Relaxed structures from a DFT study of Hf in place of Ti at the head-to-tail 90° domain wall on (101) in tetragonal PbTiO3

They can include metastable forms and reference structures, such as a clean host or a free molecule. Learned potentials proposed many of the starting structures, and made any amorphous part.

The defect with the wall at one place (HfO156Pb52Ti51), relaxed in r2SCAN+rVV10:
260
Lattice="5.7218 7.7498 0 -5.7218 7.7498 0 3.587 -0.0001 37.0891" pbc="T T T"
O -4.206 5.813 0.411
O 1.515 5.813 0.409
O -4.206 9.688 0.409
O 1.516 9.688 0.409
O -1.332 1.938 0.465
O -1.333 5.813 0.466
O -1.332 9.688 0.465
O -1.333 13.563 0.465
O 0.119 3.876 1.832
O 0.119 7.75 1.832
O 5.841 7.751 1.832
O 0.119 11.625 1.832
Ti -0.071 1.938 2.088
Ti -0.071 5.813 2.088
Ti -0.071 9.688 2.088
Ti -0.071 13.563 2.088
Pb 2.689 3.876 2.216
Pb -3.033 7.751 2.216
Pb 2.689 7.751 2.216
Pb 2.689 11.625 2.216
O 1.471 1.938 3.264
O -1.391 5.813 3.28
O 1.471 5.813 3.264
O 4.331 5.813 3.28
O -1.391 9.688 3.28
O 1.471 9.688 3.264
O 4.33 9.688 3.28
O 1.471 13.563 3.265
O 2.793 3.876 4.68
O -2.929 7.751 4.68
O 2.793 7.751 4.68
O 2.793 11.626 4.68
Ti -3.175 5.813 4.947
Ti 2.547 5.813 4.947
Ti -3.175 9.688 4.947
Ti 2.547 9.688 4.947
Pb -0.432 3.876 5.057
Pb -0.432 7.75 5.057
Pb 5.29 7.75 5.057
Pb -0.432 11.625 5.057
O 1.238 1.938 6.126
O -1.614 5.813 6.118
O 1.238 5.813 6.125
O 4.108 5.813 6.118
O -1.614 9.688 6.118
O 1.238 9.688 6.126
O 4.108 9.688 6.118
O 1.238 13.563 6.126
O -0.303 3.876 7.54
O -0.303 7.75 7.54
O 5.419 7.75 7.54
O -0.303 11.625 7.539
Ti -0.555 1.938 7.801
Ti -0.556 5.813 7.801
Ti -0.556 9.688 7.801
Ti -0.555 13.563 7.801
Pb 2.185 3.876 7.918
Pb -3.537 7.75 7.918
Pb 2.185 7.751 7.918
Pb 2.185 11.626 7.918
O 1.013 1.938 8.972
O -1.864 5.813 8.982
O 1.013 5.813 8.971
O 3.857 5.813 8.981
O -1.864 9.688 8.981
O 1.013 9.688 8.972
O 3.857 9.688 8.981
O 1.013 13.563 8.972
O 2.32 3.875 10.394
O -3.402 7.75 10.395
O 2.32 7.751 10.394
O 2.32 11.626 10.395
Ti 2.079 1.938 10.657
Ti 2.079 5.813 10.657
Ti 2.079 9.688 10.657
Ti 2.079 13.563 10.657
Pb -0.908 3.876 10.766
Pb -0.908 7.75 10.767
Pb 4.814 7.751 10.766
Pb -0.908 11.625 10.766
O 0.763 1.938 11.84
O -2.081 5.813 11.824
O 0.763 5.813 11.839
O 3.641 5.813 11.822
O -2.081 9.688 11.823
O 0.763 9.688 11.84
O 3.641 9.688 11.823
O 0.763 13.563 11.84
O -0.756 3.875 13.232
O -0.756 7.75 13.232
O 4.965 7.751 13.231
O -0.757 11.625 13.231
Ti -0.933 5.813 13.509
Ti 4.788 5.813 13.507
Ti -0.934 9.688 13.508
Ti 4.788 9.688 13.508
Pb 1.81 3.874 13.593
Pb -3.912 7.75 13.594
Pb 1.81 7.752 13.593
Pb 1.81 11.626 13.594
O 0.578 1.936 14.645
O 0.58 5.813 14.642
O 0.578 9.69 14.645
O 0.577 13.563 14.644
O -2.292 5.813 14.705
O 3.427 5.813 14.7
O -2.294 9.687 14.702
O 3.428 9.688 14.702
O 1.977 3.874 16.066
O -3.744 7.75 16.068
O 1.977 7.752 16.066
O 1.978 11.626 16.068
Ti 2.165 1.937 16.326
Ti 2.162 5.813 16.321
Ti 2.165 9.689 16.326
Ti 2.168 13.563 16.327
Pb 5.123 7.749 16.448
Pb -0.598 11.627 16.448
Pb -0.599 3.875 16.453
Pb -0.599 7.752 16.453
O 0.626 1.938 17.501
O -2.236 5.813 17.523
O 0.622 5.813 17.493
O 3.486 5.813 17.511
O -2.232 9.688 17.517
O 0.626 9.688 17.501
O 3.49 9.688 17.517
O 0.625 13.563 17.498
O -0.69 3.875 18.918
O -0.69 7.751 18.918
O 5.029 7.75 18.914
O -0.693 11.625 18.914
Ti -0.445 5.813 19.182
Ti 5.282 5.813 19.179
Ti -0.449 9.693 19.18
Ti 5.273 9.683 19.18
Pb 2.532 3.872 19.287
Pb -3.186 7.744 19.312
Pb 2.532 7.754 19.288
Pb 2.536 11.632 19.312
O 0.877 5.813 20.341
O 3.72 5.813 20.343
O 0.859 1.935 20.367
O -1.992 5.813 20.375
O -2 9.68 20.36
O 0.859 9.691 20.367
O 3.722 9.696 20.36
O 0.866 13.563 20.363
O 2.406 3.868 21.764
O -3.294 7.742 21.79
O 2.406 7.758 21.764
O 2.427 11.634 21.791
Ti 2.677 5.813 22.022
Ti 2.666 1.939 22.052
Pb -0.069 3.82 22.114
Pb -0.069 7.807 22.114
Ti 2.666 9.687 22.052
Ti 2.687 13.563 22.073
Pb 5.646 7.735 22.168
Pb -0.075 11.641 22.168
O 1.118 5.813 23.149
O 1.097 1.916 23.218
O 3.974 5.813 23.217
O -1.755 9.716 23.231
O 1.097 9.71 23.218
O 3.967 9.66 23.231
O 1.114 13.563 23.231
O -1.726 5.813 23.263
O -0.247 3.794 24.624
O 5.497 7.737 24.643
O -0.247 7.832 24.624
O -0.225 11.639 24.643
Hf -0.004 5.813 24.884
Ti 5.748 5.813 24.919
Ti 0.013 9.712 24.915
Ti 5.735 9.664 24.915
Pb 3.002 3.887 25.061
Pb 3.002 7.739 25.061
Pb -2.785 7.8 25.071
Pb 2.936 11.575 25.071
O 1.33 1.923 26.094
O -1.621 5.813 26.137
O 4.198 5.813 26.097
O -1.55 9.704 26.101
O 1.33 9.703 26.094
O 4.172 9.672 26.101
O 1.317 13.563 26.114
O 1.436 5.813 26.197
O 2.874 3.864 27.54
O -2.873 7.757 27.534
O 2.875 7.763 27.54
O 2.849 11.619 27.534
Ti 3.117 1.934 27.8
Ti 3.085 5.813 27.764
Ti 3.117 9.692 27.8
Ti 3.1 13.563 27.804
Pb 0.383 3.877 27.926
Pb 0.383 7.749 27.926
Pb 6.068 7.742 27.919
Pb 0.346 11.633 27.919
O 1.546 1.945 28.965
O -1.309 5.813 28.983
O 1.55 5.813 28.984
O 4.407 5.813 28.957
O -1.297 9.68 28.98
O 1.546 9.681 28.965
O 4.425 9.696 28.98
O 1.526 13.563 28.963
O 0.244 3.877 30.393
O 0.244 7.749 30.393
O 5.961 7.752 30.387
O 0.239 11.624 30.387
Ti 0.498 5.813 30.661
Ti 6.213 5.813 30.652
Ti 0.496 9.688 30.654
Ti 6.218 9.688 30.654
Pb 3.475 3.883 30.76
Pb -2.244 7.75 30.771
Pb 3.475 7.743 30.76
Pb 3.478 11.626 30.771
O 1.807 1.935 31.831
O -1.07 5.813 31.828
O 1.808 5.813 31.841
O 4.647 5.813 31.818
O -1.069 9.687 31.823
O 1.807 9.691 31.832
O 4.653 9.689 31.823
O 1.804 13.563 31.829
O 3.351 3.876 33.247
O -2.371 7.75 33.25
O 3.351 7.751 33.247
O 3.351 11.626 33.25
Ti 3.594 1.939 33.509
Ti 3.59 5.813 33.511
Ti 3.594 9.687 33.509
Ti 3.594 13.563 33.514
Pb 0.858 3.874 33.621
Pb 0.858 7.753 33.621
Pb 6.58 7.75 33.62
Pb 0.858 11.626 33.62
O 2.033 1.938 34.676
O -0.81 5.813 34.696
O 2.034 5.813 34.678
O 4.911 5.813 34.69
O -0.811 9.689 34.692
O 2.033 9.688 34.676
O 4.911 9.687 34.692
O 2.032 13.563 34.676
O 0.715 3.875 36.086
O 0.715 7.751 36.086
O 6.437 7.75 36.086
O 0.715 11.625 36.086
Pb 3.864 3.876 36.446
Ti 0.888 5.813 36.364
Ti 6.611 5.813 36.363
Pb -1.858 7.752 36.447
Pb 3.864 7.75 36.446
Ti 0.889 9.688 36.363
Ti 6.611 9.688 36.363
Pb 3.864 11.624 36.447

The defect with the wall at one place (HfO156Pb52Ti51), relaxed in r2SCAN+rVV10:
260
Lattice="5.7218 7.7498 0 -5.7218 7.7498 0 2.1353 -0.0001 37.0891" pbc="T T T"
O 1.091 1.936 0.378
O -1.759 5.813 0.433
O 1.089 5.813 0.375
O 3.96 5.813 0.438
O -1.76 9.689 0.435
O 1.091 9.69 0.378
O 3.962 9.688 0.435
O 1.091 13.563 0.377
O -0.309 3.874 1.8
O 5.411 7.75 1.801
O -0.309 7.752 1.8
O -0.31 11.626 1.801
Ti -0.499 1.937 2.059
Ti -0.496 5.813 2.054
Ti -0.499 9.69 2.059
Ti -0.501 13.563 2.06
Pb 2.265 3.875 2.187
Pb -3.457 7.749 2.181
Pb 2.265 7.752 2.187
Pb 2.265 11.627 2.181
O 1.041 1.938 3.234
O -1.819 5.813 3.244
O 1.045 5.813 3.227
O 1.041 9.688 3.234
O 1.042 13.563 3.232
O 3.903 5.813 3.256
O -1.823 9.688 3.25
O 3.899 9.688 3.25
O -3.362 7.751 4.648
O 2.36 11.625 4.647
O 2.357 3.875 4.651
O 2.357 7.752 4.651
Ti -3.615 5.813 4.913
Ti 2.112 5.813 4.915
Ti -3.606 9.683 4.914
Ti 2.116 9.693 4.914
Pb -0.866 3.872 5.021
Pb 4.853 7.744 5.046
Pb -0.866 7.754 5.021
Pb -0.869 11.633 5.046
O 0.808 1.936 6.1
O -2.053 5.813 6.076
O 0.79 5.813 6.075
O 3.659 5.813 6.109
O -2.055 9.696 6.094
O 0.808 9.691 6.1
O 3.667 9.68 6.094
O 0.802 13.563 6.096
O -0.739 3.868 7.497
O 4.962 7.742 7.524
O -0.739 7.758 7.497
O -0.76 11.634 7.524
Pb 1.736 3.82 7.847
Ti -1.01 5.813 7.755
Ti 4.702 5.813 7.807
Pb 1.736 7.807 7.847
Ti -0.999 9.687 7.785
Ti 4.723 9.689 7.785
Pb -3.979 7.735 7.901
Pb 1.743 11.642 7.901
O 0.549 5.813 8.882
O 0.571 1.916 8.951
O -2.307 5.813 8.95
O 3.394 5.813 8.996
O -2.299 9.66 8.964
O 0.571 9.71 8.951
O 3.422 9.716 8.964
O 0.553 13.563 8.964
O 1.915 3.795 10.357
O -3.829 7.737 10.376
O 1.915 7.832 10.357
O 1.893 11.64 10.376
Ti 1.655 1.914 10.648
Hf 1.673 5.813 10.617
Ti 1.655 9.712 10.648
Ti 1.643 13.563 10.653
Pb -1.334 3.887 10.794
Pb -1.334 7.739 10.794
Pb 4.454 7.801 10.804
Pb -1.267 11.575 10.804
O 0.338 1.923 11.827
O -2.529 5.813 11.83
O -2.504 9.672 11.835
O 0.338 9.703 11.827
O 3.218 9.704 11.835
O 0.351 13.563 11.847
O 0.232 5.813 11.93
O 3.29 5.813 11.871
O -1.205 3.864 13.273
O -1.205 7.763 13.273
O 4.542 7.757 13.267
O -1.179 11.619 13.267
Ti -1.414 5.813 13.497
Ti 4.292 5.813 13.537
Ti -1.447 9.692 13.533
Ti 4.275 9.684 13.533
Pb 1.286 3.876 13.659
Pb -4.398 7.742 13.652
Pb 1.286 7.75 13.659
Pb 1.324 11.634 13.652
O 0.124 1.945 14.698
O -2.737 5.813 14.69
O 0.12 5.813 14.717
O 2.98 5.813 14.716
O -2.755 9.696 14.713
O 0.124 9.681 14.698
O 2.967 9.68 14.713
O 0.144 13.563 14.696
O 1.427 3.877 16.126
O 1.427 7.749 16.126
O -4.29 7.751 16.12
O 1.432 11.624 16.12
Ti 1.175 1.938 16.386
Ti 1.174 5.813 16.394
Ti 1.175 9.688 16.386
Ti 1.18 13.563 16.385
Pb -1.804 3.883 16.493
Pb -1.804 7.742 16.493
Pb 3.915 7.75 16.504
Pb -1.807 11.626 16.504
O -0.135 1.935 17.564
O -2.976 5.813 17.551
O -0.137 5.813 17.573
O 2.741 5.813 17.561
O -2.982 9.689 17.556
O -0.135 9.691 17.564
O 2.74 9.687 17.556
O -0.132 13.563 17.562
O -1.679 3.875 18.979
O 4.043 7.75 18.982
O -1.679 7.75 18.979
O -1.679 11.626 18.982
Ti -1.918 5.813 19.243
Ti 3.8 5.813 19.247
Ti -1.922 9.686 19.241
Ti 3.8 9.689 19.241
Pb 0.814 3.873 19.354
Pb 0.814 7.752 19.354
Pb 6.536 7.75 19.353
Pb 0.814 11.625 19.353
O 2.483 1.937 20.425
O -0.361 5.813 20.411
O 2.482 5.813 20.429
O 5.362 5.813 20.409
O -0.36 9.688 20.408
O 2.483 9.689 20.425
O 5.362 9.688 20.408
O 2.484 13.563 20.423
O 0.958 3.875 21.819
O 0.958 7.751 21.819
O 6.679 7.75 21.818
O 0.958 11.625 21.818
Ti 0.783 1.938 22.095
Ti 0.785 5.813 22.096
Ti 0.783 9.688 22.095
Ti 0.783 13.563 22.096
Pb 3.531 3.874 22.179
Pb -2.191 7.75 22.179
Pb 3.53 7.752 22.179
Pb 3.53 11.626 22.179
O 2.292 1.938 23.231
O 2.292 5.813 23.233
O 2.292 9.688 23.231
O 2.292 13.563 23.231
O -0.581 5.813 23.288
O 5.14 5.813 23.287
O -0.582 9.688 23.287
O 5.14 9.688 23.287
O 3.688 3.875 24.654
O -2.034 7.75 24.654
O 3.688 7.75 24.654
O 3.688 11.625 24.654
Ti -1.843 5.813 24.91
Ti 3.879 5.813 24.91
Ti -1.843 9.688 24.91
Ti 3.879 9.688 24.91
Pb 1.119 3.876 25.038
Pb 1.119 7.75 25.038
Pb 6.841 7.75 25.038
Pb 1.119 11.626 25.038
O 2.337 1.938 26.087
O -0.523 5.813 26.102
O 2.336 5.813 26.087
O 5.199 5.813 26.102
O -0.523 9.688 26.102
O 2.337 9.688 26.087
O 5.199 9.688 26.102
O 2.336 13.563 26.086
O 1.014 3.875 27.502
O 1.014 7.75 27.502
O 6.736 7.75 27.502
O 1.014 11.625 27.502
Ti 1.26 1.938 27.769
Ti 1.26 5.813 27.769
Ti 1.26 9.688 27.769
Ti 1.26 13.563 27.769
Pb 4.239 3.876 27.879
Pb -1.483 7.75 27.879
Pb 4.239 7.75 27.879
Pb 4.239 11.625 27.879
O 2.569 1.938 28.948
O -0.301 5.813 28.94
O 2.569 5.813 28.948
O 5.421 5.813 28.941
O -0.301 9.688 28.941
O 2.569 9.688 28.948
O 5.421 9.688 28.94
O 2.569 13.563 28.948
O 4.109 3.875 30.362
O -1.613 7.75 30.362
O 4.109 7.75 30.362
O 4.109 11.625 30.362
Ti -1.36 5.813 30.623
Ti 4.362 5.813 30.623
Ti -1.36 9.688 30.623
Ti 4.362 9.688 30.623
Pb 1.621 3.875 30.74
Pb 1.621 7.75 30.74
Pb 7.343 7.75 30.74
Pb 1.621 11.626 30.74
O 2.793 1.938 31.794
O -0.051 5.813 31.803
O 2.793 5.813 31.794
O 5.67 5.813 31.804
O -0.051 9.688 31.804
O 2.793 9.688 31.794
O 5.67 9.688 31.804
O 2.793 13.563 31.794
O 1.486 3.875 33.217
O 1.486 7.751 33.217
O 7.208 7.75 33.217
O 1.486 11.626 33.217
Ti 1.726 1.938 33.479
Ti 1.726 5.813 33.479
Ti 1.726 9.688 33.479
Ti 1.726 13.563 33.479
Pb 4.713 3.876 33.588
Pb -1.009 7.751 33.588
Pb 4.713 7.75 33.589
Pb 4.713 11.625 33.588
O 0.164 5.813 34.644
O 5.886 5.813 34.646
O 0.164 9.688 34.645
O 5.886 9.688 34.645
O 3.042 1.938 34.662
O 3.042 5.813 34.661
O 3.042 9.688 34.662
O 3.042 13.563 34.662
O 4.561 3.876 36.054
O -1.16 7.751 36.053
O 4.561 7.75 36.054
O 4.562 11.625 36.053
Ti -0.985 5.813 36.329
Ti 4.736 5.813 36.331
Ti -0.985 9.688 36.331
Ti 4.737 9.688 36.33
Pb 1.993 3.874 36.416
Pb 1.993 7.752 36.416
Pb 7.715 7.75 36.416
Pb 1.993 11.626 36.416

The defect with the wall at one place (HfO156Pb52Ti51), relaxed in r2SCAN+rVV10:
260
Lattice="5.7218 7.7498 0 -5.7218 7.7498 0 3.587 -0.0001 37.0891" pbc="T T T"
O -4.198 5.813 0.403
O 1.524 5.813 0.404
O -4.198 9.688 0.403
O 1.524 9.688 0.403
O -1.325 1.938 0.458
O -1.325 5.813 0.459
O -1.325 9.688 0.458
O -1.325 13.563 0.459
O 0.127 3.876 1.825
O 0.127 7.751 1.825
O 5.849 7.751 1.825
O 0.127 11.626 1.825
Ti -0.063 1.938 2.082
Ti -0.064 5.813 2.082
Ti -0.063 9.688 2.082
Ti -0.063 13.563 2.082
Pb 2.697 3.876 2.21
Pb -3.025 7.751 2.21
Pb 2.697 7.75 2.21
Pb 2.697 11.625 2.21
O 1.478 1.938 3.259
O -1.384 5.813 3.274
O 1.478 5.813 3.259
O 4.338 5.813 3.274
O -1.384 9.688 3.274
O 1.478 9.688 3.259
O 4.338 9.688 3.274
O 1.478 13.563 3.258
O 2.799 3.876 4.674
O -2.922 7.751 4.674
O 2.8 7.75 4.674
O 2.8 11.625 4.674
Ti -3.168 5.813 4.94
Ti 2.553 5.813 4.942
Ti -3.169 9.688 4.941
Ti 2.553 9.688 4.941
Pb -0.426 3.875 5.052
Pb -0.426 7.751 5.052
Pb 5.296 7.75 5.051
Pb -0.425 11.626 5.051
O 1.244 1.939 6.12
O -1.608 5.813 6.112
O 1.244 5.813 6.121
O 4.114 5.813 6.113
O -1.608 9.688 6.112
O 1.244 9.688 6.12
O 4.114 9.688 6.112
O 1.243 13.563 6.118
O -0.298 3.876 7.535
O -0.298 7.75 7.535
O 5.425 7.751 7.534
O -0.297 11.625 7.534
Ti -0.55 1.938 7.796
Ti -0.55 5.813 7.795
Ti -0.55 9.689 7.796
Ti -0.549 13.563 7.796
Pb 2.191 3.877 7.915
Pb 2.19 7.749 7.914
Pb -3.531 7.752 7.912
Pb 2.191 11.624 7.912
O 1.017 1.94 8.967
O -1.86 5.813 8.975
O 1.017 5.813 8.969
O 3.864 5.813 8.978
O -1.86 9.69 8.976
O 1.017 9.687 8.967
O 3.862 9.687 8.976
O 1.02 13.563 8.962
O 2.324 3.877 10.391
O 2.323 7.75 10.391
O -3.397 7.752 10.387
O 2.325 11.624 10.387
Ti 2.088 13.563 10.648
Ti 2.084 1.94 10.653
Ti 2.084 5.813 10.658
Ti 2.084 9.686 10.653
Pb -0.9 3.875 10.757
Pb 4.822 7.748 10.763
Pb -0.9 7.751 10.757
Pb -0.9 11.628 10.763
O 0.768 1.938 11.836
O -2.073 5.813 11.812
O 0.765 5.813 11.839
O 3.644 5.813 11.823
O -2.075 9.687 11.818
O 0.768 9.688 11.836
O 3.646 9.689 11.818
O 0.767 13.563 11.825
O -0.749 3.876 13.223
O -0.749 7.75 13.223
O 4.975 7.752 13.229
O -0.747 11.624 13.229
Ti -0.907 5.813 13.494
Ti 4.808 5.813 13.506
Ti -0.919 9.682 13.497
Ti 4.803 9.694 13.497
Pb 1.839 3.88 13.606
Pb 1.839 7.745 13.606
Pb -3.887 7.753 13.578
Pb 1.835 11.623 13.578
O 0.586 1.941 14.646
O 0.592 5.813 14.644
O 0.585 9.685 14.646
O 0.604 13.563 14.615
O -2.278 5.813 14.681
O 3.454 5.813 14.713
O -2.276 9.697 14.698
O 3.446 9.679 14.698
O -3.737 7.758 16.044
O 1.985 11.618 16.044
O 2.009 3.883 16.069
O 2.009 7.743 16.069
Ti 2.174 1.936 16.331
Ti 2.174 9.69 16.331
Ti 2.188 13.563 16.296
Ti 2.195 5.813 16.351
Pb 5.141 7.818 16.4
Pb -0.581 11.558 16.4
Pb -0.588 3.894 16.455
Pb -0.588 7.732 16.455
O 0.658 13.563 17.435
O 0.635 1.962 17.502
O -2.22 5.813 17.501
O 0.652 5.813 17.515
O -2.228 9.659 17.516
O 0.635 9.664 17.502
O 3.494 9.717 17.516
O 3.518 5.813 17.551
O -0.704 3.89 18.917
O -0.704 7.736 18.916
O 4.997 7.833 18.896
O -0.725 11.543 18.897
Ti -0.464 5.813 19.201
Hf 5.229 5.813 19.158
Ti -0.478 9.663 19.198
Ti 5.244 9.713 19.198
Pb 2.446 3.826 19.344
Pb -3.211 7.737 19.335
Pb 2.446 7.799 19.345
Pb 2.51 11.638 19.335
O 0.844 1.954 20.373
O -2.007 5.813 20.377
O 0.831 5.813 20.392
O 3.619 5.813 20.419
O -2.032 9.672 20.382
O 0.844 9.672 20.373
O 3.69 9.704 20.382
O 0.951 13.563 20.472
O 2.361 3.869 21.812
O -3.336 7.762 21.817
O 2.36 7.757 21.812
O 2.386 11.613 21.817
Ti 2.594 13.563 22.042
Ti 2.626 1.942 22.078
Ti 2.611 5.813 22.081
Ti 2.626 9.684 22.078
Pb -0.144 3.884 22.2
Pb -0.144 7.742 22.2
Pb 5.615 7.748 22.205
Pb -0.107 11.627 22.205
O 1.056 1.931 23.244
O -1.805 5.813 23.236
O 1.037 5.813 23.242
O 1.056 9.695 23.244
O 3.922 5.813 23.262
O -1.788 9.696 23.259
O 3.934 9.68 23.259
O 1.061 13.563 23.262
O -0.253 3.874 24.666
O 5.474 7.749 24.672
O -0.252 7.751 24.666
O -0.248 11.627 24.672
Ti 0.001 5.813 24.93
Ti 5.728 5.813 24.939
Ti 0.006 9.688 24.931
Ti 5.727 9.688 24.931
Pb -2.74 7.743 25.041
Pb 2.982 11.633 25.041
Pb 2.984 3.877 25.052
Pb 2.984 7.749 25.051
O 1.312 1.94 26.111
O -1.566 5.813 26.096
O 1.309 5.813 26.109
O 4.161 5.813 26.107
O -1.56 9.689 26.102
O 1.312 9.685 26.112
O 4.162 9.686 26.102
O 1.313 13.563 26.12
O 2.859 3.876 27.529
O -2.862 7.75 27.526
O 2.859 7.75 27.529
O 2.859 11.625 27.526
Ti 3.118 1.937 27.786
Ti 3.118 5.813 27.792
Ti 3.118 9.689 27.786
Ti 3.114 13.563 27.788
Pb 0.374 3.875 27.908
Pb 0.374 7.75 27.908
Pb 6.096 7.752 27.909
Pb 0.374 11.623 27.909
O 1.549 1.938 28.959
O -1.299 5.813 28.966
O 1.549 5.813 28.959
O 4.424 5.813 28.972
O -1.298 9.687 28.968
O 1.549 9.688 28.959
O 4.423 9.689 28.968
O 1.55 13.563 28.961
O 0.25 3.876 30.385
O 0.25 7.75 30.385
O 5.972 7.751 30.386
O 0.251 11.625 30.386
Ti 0.507 5.813 30.647
Ti 6.228 5.813 30.648
Ti 0.507 9.688 30.647
Ti 6.229 9.688 30.647
Pb 3.487 3.875 30.763
Pb -2.235 7.75 30.762
Pb 3.487 7.751 30.763
Pb 3.487 11.625 30.762
O 1.817 1.938 31.825
O -1.061 5.813 31.816
O 1.817 5.813 31.825
O 4.661 5.813 31.818
O -1.061 9.688 31.817
O 1.817 9.688 31.825
O 4.661 9.688 31.817
O 1.817 13.563 31.826
O 3.361 3.875 33.242
O -2.361 7.75 33.242
O 3.361 7.75 33.242
O 3.36 11.625 33.242
Ti 3.603 1.938 33.504
Ti 3.603 5.813 33.505
Ti 3.603 9.688 33.504
Ti 3.603 13.563 33.504
Pb 0.867 3.876 33.614
Pb 0.867 7.75 33.614
Pb 6.589 7.75 33.613
Pb 0.867 11.625 33.613
O 2.042 1.938 34.669
O -0.801 5.813 34.686
O 2.042 5.813 34.669
O 4.92 5.813 34.687
O -0.801 9.688 34.686
O 2.042 9.688 34.669
O 4.92 9.688 34.686
O 2.042 13.563 34.669
O 0.723 3.875 36.079
O 0.723 7.75 36.079
O 6.445 7.75 36.079
O 0.723 11.625 36.079
Pb 3.872 3.876 36.44
Ti 0.897 5.813 36.356
Ti 6.619 5.813 36.356
Pb -1.849 7.751 36.44
Pb 3.873 7.751 36.44
Ti 0.897 9.688 36.356
Ti 6.619 9.688 36.356
Pb 3.873 11.625 36.44
